Computed values

Formula	Symmetry	lab value	Method	ΔE_f [eV per atom]
Cs2 F6 Fe1	#139	-	GGA-PBE	-2.48
As2 Te1	#13	-	r2SCAN+D4	0.06
C4 Rh1 Si5	#115	-	GGA-PBE	-0.07
Ba2 S6 Sn1 Ti1	#164	-	r2SCAN+rVV10	-1.60
Ni2Te	P4/nmm	-	r2SCAN+rVV10	-0.04
I7 Ni1 P1	#173	-	r²SCAN	-0.15
poitevinite (CuSO4·H2O)	-	formation enthalpy = -1084 kJ/mol for CuSO4(H2O) (298.15 K)	GGA-PBE	-1.04
Li2MgPd3In2	Pm	-	r²SCAN	-0.57
Gd1 Li1 O8 W2	#2	-	r2SCAN+U	-2.66
Cr5 F24 Li4 Na6	#88	-	r2SCAN+U	-3.06
N2 Sr2 Zr1	#164	-	vdW-DF-cx	-1.15
Be7 Cr4 Fe1	#164	-	r²SCAN	-0.12